Task: estimate the r2SCAN meta-GGA result for Y2Ni4InSn3 (P-4m2).
Answer: nearest-neighbour Ni–Sn distance 2.44 Å, nearest-neighbour Ni–In distance 2.56 Å and nearest-neighbour Y–Ni distance 3.25 Å